With harmonic transition-state theory on RPBE//rev-vdW-DF2, we obtain for the reaction Sc(MeCp)3* → Sc(cyclo[C(CH2)CHCHCHCH])(MeCp)2* + H* on Al/Sc-terminated Al3Sc(111) precovered with 2.5 CH3CH(CH2)CH3 per nm² (surface cell area 2.03 nm²) (remark: the surface itself rearranges; the layer rearranges into a higher form than its reference, and a lower one may exist; may be too fast, as any rise to the separated fragments isn't counted; the reactant is unbound in this method, so this means little) a log10 of the forward rate coefficient in s⁻¹ at 200 °C of -5.6, a log10 of the forward rate coefficient in s⁻¹ at 300 °C of -2.4 and a log10 of the forward rate coefficient in s⁻¹ at 400 °C of -0.1.
With HSE06, we obtain for the point defect Ta<sub>Ga</sub> in cubic gallium arsenide (charge +1, spin 1/2, about D2d symmetry, nucleus: As with 4 Ga at 2.45 to 2.46 Å, 4.7 Å from the atom with the most spin, mean of 8 alike) (remark: the isotropic part lacks core polarization; in a test radical the isotropic part was over 25% off the all-electron value) an isotropic part of the ⁷⁵As hyperfine interaction of 1.83 MHz and a ⁷⁵As anisotropic hyperfine constant b (A∥ = a + 2b) of 0.56 MHz.
Calculations on an In atom (bonded to 5 O; 3.28 Å from the defect) at interstitial H (charge -1; as H on metal; nearest metals Zn at 1.9 Å, In at 2.0 Å, Zn at 2.1 Å, Zn at 2.8 Å and In at 3.3 Å) in amorphous In-Zn oxide (In:Zn = 2:1) with r2SCAN (remark: such values missed their lab check, which had only other elements; a learned potential made the glass; usually not the lowest form at this charge) yield a quadrupole coupling constant C_Q of ¹¹⁵In of -127 MHz and an EFG asymmetry parameter η of 0.70.
With r2SCAN+rVV10, we obtain for the band of the symmetric Si-C stretch of CH3 bonded to Si (mixed with the symmetric Si-O stretch of O bonded to two Si; one mode per cell) at the reacting site before the step O-SiMe3* + AlCl3 → O-AlCl2* + SiMe3Cl (earlier: SiMe3(NMe2) binds at O-H and loses NMe2 as HNMe2) on hydroxylated α-cristobalite SiO<sub>2</sub>(101) (single silanols, 4.9 OH/nm²) (cell area 1.6 nm²) (remark: such values missed their lab check in r2SCAN+rVV10; less sure, as it couples to atoms that were held) a harm. freq. of 600 1/cm and a harmonic frequency with H replaced by D of 545 1/cm.
With HSE06, we obtain for an Al atom (bonded to 1 H at 1.52 Å and 3 O at 1.74 to 1.80 Å; bonded to the added H; 2.4 Å into the amorphous Al2O3 from the interface at the Si face (0001) of 4H-SiC) at interstitial H (charge -1; 2.9 Å into the amorphous Al2O3 from the interface at the Si face (0001) of 4H-SiC) in a stack of Al<sub>2</sub>O<sub>3</sub>/4H-SiC(0001) (remark: one small model of the interface; includes a wider rearrangement of the stack) an Al IAO charge (ground state) of 1.23 e.
Calculations on MgZnO<sub>2</sub>:Ce (space group Pmc2₁) with Ce substituting 12.5% of Mg, [Ce_Mg] = 2.6×10²¹ cm⁻³ (ordered-alloy model without spin-orbit coupling, periodic arrangement of neutral dopant atoms, undoped bulk r2SCAN cell dimensions) with LAK on r2SCAN geometries (remark: the same calculation in HSE06 missed its lab check) yield a shift of the absorption onset to higher energy on filling the rigid bands of the undoped host with as many electrons of 1.577 eV, a rigid-band electron optical effective mass of the undoped host at equal carrier density of 0.596 m_e and an unscreened plasma energy E<sub>p</sub> for an equal density of conduction electrons in the frozen band structure of the undoped crystal of 2.47 eV.
Calculations on gaseous GeCl3(NEt2) (name: trichloro(diethylamino)germane) with binary-encounter-Bethe (BEB) theory on G0W0 levels//ωB97X-D3(BJ) (remark: not checked against measurements) yield a total ionization cross section at an incident electron energy of 70 eV of 26.8 Å², a total ionization cross section at an incident electron energy of 100 eV of 25.9 Å², a total ionization cross section at an incident electron energy of 200 eV of 20.1 Å², a total ionization cross section at an incident electron energy of 500 eV of 11.6 Å² and a total ionization cross section at an incident electron energy of 1000 eV of 6.97 Å².
Calculations on MoSi<sub>2</sub>(112) (tetragonal, Si termination) with H on one top-plane Si site (side-of-vacancy site for H, vacancy formation energy included) with r2SCAN+rVV10 on rescaled rev-vdW-DF2 geometries (remark: the same calculation in rev-vdW-DF2 missed its lab check on pure metals) yield a substitutional formation energy of H on the Si site relative to ½ H<sub>2</sub>(g) and bulk Si of 0.48 eV and a segregation energy E<sub>seg</sub> with respect to the same type of site at a depth of 4.4 Å (negative if this site is favoured) of -1.95 eV.
Calculations on an individual In atom on the (100) surface of Ta with transition-state theory on r2SCAN+rVV10 (remark: this method missed its lab check on barriers) yield an adatom hop rate per path along the easy diffusion direction at 25 °C of 0.00028 s⁻¹, an adatom hop rate per path along the easy diffusion direction at 100 °C of 0.48 s⁻¹, an adatom hop rate per path along the easy diffusion direction at 250 °C of 2300 s⁻¹ and an adatom hop rate per path along the easy diffusion direction at 400 °C of 250000 s⁻¹.
With PBEsol, we obtain for the point defect Cl<sub>i</sub> in theta-alumina (in the lowest-energy configuration along its migration path) (remark: a rival form or path lies close; not checked against measurements) a relaxation volume at charge +1, Fermi level at the top of the valence band of 16.1 Å3 and a ΔV<sub>rel</sub> (q = +1, E<sub>F</sub> = E<sub>C</sub>) of 23.3 Å3.
Calculations on the reaction Sn* + 4 F* + 3 HBr(g) → Sn vacancy + SnFBr3(g) + 3 HF(g) at a top Sn atom (originally bonded to 5 O and 1 F) on fluorinated rutile SnO<sub>2</sub> (110) facet with 9.3 × 10¹⁴ F atoms/cm² (1.29 nm² surface cell) with HSE06-D3(BJ)//r2SCAN+rVV10 (remark: r2SCAN+rVV10 missed its lab check on which materials etch; sensitive to the slab's thickness) yield a net reaction energy per atom removed of 3.74 eV.
Calculations on the N<sub>O</sub>-V<sub>O</sub> associate in rutile germanium dioxide (charge 0, spin 1/2, about C2v symmetry, nucleus: Ge with 1 N at 1.88 Å and 5 O at 1.90 to 1.98 Å, 6.25 Å from the atom with the most spin) with HSE06 (remark: this charge is never the stable one) yield a nuclear quadrupole coupling constant C<sub>Q</sub> of ⁷³Ge of -15.5 MHz, an EFG asymmetry parameter η of 0.66, a Voronoi spin population of the atom of 0.025 electrons, a s-orbital spin population in the atom's PAW sphere of 0.017 electrons, a p-projected spin magnetization within the atom's PAW sphere of 0.012 electrons and an integrated d spin density inside the atomic PAW sphere of 0.002 electrons.
Calculations on thermal ALD of Mo3Si on Si-terminated Mo3Si(110) from Mo(N(CH3)2)4, then SiH3Cl (doses: 10 Pa for 2 s then 100 Pa for 10 s, with 5 s purges) with a mean-field microkinetic model on optB88-vdW//rev-vdW-DF2 (worse than guessing on published processes) (remark: this model missed its lab check; growth from the precursor alone may be false; the model has no sink for the precursor's carbon, so any that stays limits growth; some by-products' volatility is assumed; saturation is unsure, as dense layers rebuild the surface; no growth of Mo3Si, with solid C favoured; that may be false, as this functional puts deposition too far uphill; the precursor alone deposits more if its residues can form a compound; not yet steady) yield a net growth per cycle (GPC) of Mo at 300 °C of 0.11 atoms/nm², a net growth per cycle (GPC) of Si at 300 °C of 0.23 atoms/nm², a net growth per cycle (GPC) of Mo at 400 °C of 0.12 atoms/nm² and a net growth per cycle (GPC) of Si at 400 °C of 0.24 atoms/nm².
With PBEsol on r2SCAN geometries, we obtain for Zr-site Sb in amorphous Zr<sub>41</sub>Si<sub>11</sub>N<sub>48</sub> (site average) (remark: not checked against measurements; a learned potential made the glass) a formation energy of the substitutional atom, bulk Sb and Zr references of 4.56 eV.
With HSE06, we obtain for Cu interstitial defect near the interface between SiO<sub>2</sub> and the underlying Si<sub>3</sub>N<sub>4</sub> (0.5 Å into the amorphous SiO2 from interface 2, bonded to 2 N + 2 O at charge +2, bonded to 1 N + 1 O + 2 Si at charge -1) (remark: one site in one model; this method missed its lab check) an a<sub>iso</sub> (63Cu, atom with the most spin, q = 0) of -39.9 MHz.
With r2SCAN on HSE06 geometries, we obtain for the point defect Rh<sub>Zr</sub> in monoclinic zirconia (charge -2, spin 1/2, about C1 symmetry, nucleus: Rh with 5 O at 2.02 to 2.19 Å, part of the defect and with the most spin) (remark: transition-metal guests' couplings missed their lab check; this charge is never the stable one; the orbital term is left out, and may be large) a Fermi contact hyperfine coupling of ¹⁰³Rh of 61.3 MHz and an anisotropic ¹⁰³Rh hyperfine constant b (A∥ = a + 2b) of -21.2 MHz.
Calculations on an O atom (bonded to 4 Zn at 1.93 to 2.01 Å) in amorphous GaZnO_x (Ga/Zn = 1/5) (pristine structure from quench run 3) with r2SCAN with semicore states (remark: such values missed their lab check; a learned potential made the glass) yield a nuclear quadrupole coupling constant C_Q of ¹⁷O of 2.64 MHz.
Calculations on an O atom (bonded to 3 In and 1 Zn; 3.95 Å from the defect) at an O vacancy with one H 4.1 Å away (charge -1; as H on metal; the missing O was bonded to 3 In and 1 Ga; the metals nearest to the vacant site are In at 1.6 Å, In at 1.7 Å, In at 2.5 Å, In at 3.3 Å and In at 3.4 Å) in amorphous In-Ga-Zn-O (In:Ga:Zn = 4:1:1) with r2SCAN (remark: such values missed their lab check; a learned potential made the glass; it may ionize in a larger cell; metals trap two of the electrons, and in HSE06 such forms are almost never as stable as charge +1) yield a nuclear quadrupole coupling constant C_Q of ¹⁷O of 3.07 MHz and an EFG asymmetry parameter η of 0.49.
Calculations on the N<sub>O</sub>-Si<sub>La</sub> associate in hexagonal lanthanum oxide (P-3m1) (charge 0, 4-fold O site, C1 site symmetry slightly distorted from Cs) with HSE06 at r2SCAN's lattice yield an average distance between the defect Si atom and 3 neighboring O atoms of 1.682 angstrom and a N–Si bond length at the defect of 1.707 angstrom.
With harmonic transition-state theory on r2SCAN+rVV10//rev-vdW-DF2, we obtain for the surface reaction cod* → cyclo[CH<sub>2</sub>CH<sub>2</sub>CHCHCH<sub>2</sub>CHCHCH]* + H* on the (100) facet of Rh (cod: 1,5-cyclooctadiene) (remark: the same calculation in rev-vdW-DF2 missed its lab check on barriers) a log10 of the forward rate coefficient in s⁻¹ at 200 °C of 12.7, a log10 of the forward rate coefficient in s⁻¹ at 300 °C of 12.7, a log10 of the forward rate coefficient in s⁻¹ at 400 °C of 12.7, a log10 of the reverse rate constant in s⁻¹ at 300 °C, per site at unit coverages of 6.1 and a log10 of the reactive sticking coefficient at 300 °C of 0.0.
Calculations on the band of the C-C stretch of CH bonded to two C (mixed with the bend of CH bonded to two C; bend of CH bonded to two C and two Co; the 3rd highest in wavenumber of 4 such; one mode per cell) at the reacting site after the step aniline → NHPh* + H* (aniline dissociates at a bond to H) on bare (0001)-oriented Co (cell area 0.8 nm²) with r2SCAN+rVV10 (remark: not checked against measurements; the product may have lower forms) yield an IR intensity per cell with the field normal to the surface of 0.1 km/mol.
Calculations on an O atom (bonded to 2 In and 1 Ga; 3.16 Å from the defect) at an O vacancy (charge 0; the missing O was bonded to 1 In, 2 Ga and 1 Zn; nearest metals In at 1.6 Å, Ga at 1.7 Å, Ga at 2.3 Å, Zn at 2.8 Å and Ga at 3.4 Å) in amorphous In-Ga-Zn-O (In:Ga:Zn = 2:3:1) with r2SCAN (remark: such values missed their lab check; a learned potential made the glass) yield a nuclear quadrupole coupling constant C_Q of ¹⁷O of 4.68 MHz and an EFG asymmetry parameter η of 0.31.
Calculations on an O atom (bonded to 3 Ga at 1.81 to 1.98 Å) in Ga<sub>2</sub>O<sub>3</sub> (amorphous) (pristine structure from quench run 5) with r2SCAN with semicore states (remark: such values missed their lab check; a learned potential made the glass) yield a nuclear quadrupole coupling constant C_Q of ¹⁷O of 5.85 MHz.
Calculations on the reaction WOCl4* → WCl4* + O* on Si-terminated tetragonal WSi2(112) precovered with 3.2 N(CH3)2 per nm² (1.24 nm² cell) with RPBE//rev-vdW-DF2 (remark: the barrier may be far too high, as the path may not begin at the reactant's lowest pose; the surface itself rearranges; the path may rise further; only an estimate, as no saddle converged; the reactant is unbound in this method, so this means little) yield a barrier height from the adsorbed reactant to the transition state of 0.96 eV.
Calculations on the Ga<sub>Si</sub>-Cr<sub>i</sub> associate in diamond cubic silicon (charge 0, spin 5/2, about C3v symmetry, nucleus: Ga with 4 Si at 2.33 to 2.47 Å and 1 Cr at 2.51 Å, part of the defect, 2.51 Å from the atom with the most spin) with DD-PBE0 on HSE06 geometries (remark: the isotropic part lacks core polarization) yield an A<sub>iso</sub>(⁶⁹Ga) of -15.0 MHz and an axial hyperfine coupling constant b of ⁶⁹Ga (with A∥ = a + 2b) of -1.86 MHz.
Calculations on substitutional defect Ge_S in an unsupported 1T-HfS<sub>2</sub> sheet one monolayer thick with HSE06 (remark: such values missed their lab check) yield a (+2/0) charge transition level above the VBM of 1.56 eV, a (+2/0) charge transition level below the CBM of 0.62 eV and a vacuum-aligned ε(+2/0) of -5.50 eV.
Calculations on the reaction Al(N(CH3)2)3I* → Al(N(CH3)2)2I* + N(CH3)2* on Al/Cu-terminated θ-CuAl2(101) with harmonic transition-state theory on rev-vdW-DF2 (remark: this method missed its lab check on barriers) yield a log10 of the forward rate coefficient in s⁻¹ at 200 °C of 11.6, a log10 of the forward rate coefficient in s⁻¹ at 300 °C of 11.8, a log10 of the forward rate coefficient in s⁻¹ at 400 °C of 12.0 and a log10 of the reverse rate constant in s⁻¹ at 300 °C, per site at unit coverages of 5.6.
Calculations on an O atom (bonded to 1 In, 2 Ga and 1 Zn; to 1 In, 1 Ga and 1 Zn without the defect; 2.48 Å from the defect) at an O vacancy holding one H (charge -1; as H on metal; the missing O was bonded to 2 Ga and 1 Zn; nearest metals Ga at 1.5 Å, Ga at 1.6 Å, Zn at 2.0 Å, Ga at 3.5 Å and Zn at 3.5 Å) in amorphous In-Ga-Zn oxide (In:Ga:Zn = 1:3:2) with r2SCAN (remark: such values missed their lab check; a learned potential made the glass; metals trap two of the electrons, and in HSE06 such forms are almost never as stable as charge +1) yield a nuclear quadrupole coupling constant C_Q of ¹⁷O of 2.17 MHz and an EFG asymmetry parameter η of 0.76.
Calculations on a Zn atom (neighbours O at 1.92, 1.95, 2.05 and 2.15 Å; nearest metal Ga at 2.95 Å; 5.34 Å from the defect) at an O vacancy holding one H (charge 0; as H on metal; the missing O was bonded to 3 Ga; nearest metals Ga at 2.2 Å, Ga at 2.3 Å, Ga at 2.4 Å, Ga at 2.7 Å and Zn at 3.0 Å) in amorphous GaZnO_x (Ga/Zn = 2/1) with LAK on r2SCAN geometries (remark: a learned potential made the glass; this form is never the stable one in HSE06) yield a s-orbital spin population in the atom's PAW sphere of 0.001 electrons, a p-projected spin density integrated over the atomic PAW sphere of 0.000 electrons and a d contribution to the atomic spin moment inside the PAW sphere of 0.000 electrons.
With LDA, we obtain for vacancy-compensated 12.5 cation% Al-doped ZrO<sub>2</sub> in the polar Pca21 structure (3.12% of O sites vacant, dopants grouped on neighbouring cation sites) (zero stress, Zr<sub>28</sub>Al<sub>4</sub>O<sub>62</sub> supercell, single domain, axis 1 ∥ long axis, axis 3 ∥ P (fluorite reference)) (remark: not checked against measurements) a d33,f (clamped film, along c) of -7.31 pm/V.
With r2SCAN+rVV10, we obtain for the etch step XeF2(g) → 2 F (each on 1 Zr) + Xe (near the surface, with no covalent bond to it) (XeF2 breaking its Xe-F bond) on clean (100) surface of ZrN (1.36 nm² surface cell) (remark: its electronic state is in doubt) a zero-point correction to ΔE<sub>r</sub>, infinitely separated reactants to product of 0.01 eV.
Calculations on the reaction Al-O + H2 → Al-H + H-O of one molecule with one Al-O bond in amorphous phase of Al<sub>3</sub>O<sub>3</sub>N (one representative bond, length 1.79 Å, reacting Al center with 2 O and 2 N neighbors, departing O with 3 Al at 119° and 139° relative to the bond) with r2SCAN+rVV10 (remark: barely checked against measurements; a learned potential made the glass; other bonds change too; probably about 0.2 eV too low, to judge by coupled cluster on molecules; the search is unsure in glasses with a metal; the attacked bond doesn't fully break) yield an E<sub>TS</sub> (vs. free gas + empty glass) of 2.72 eV.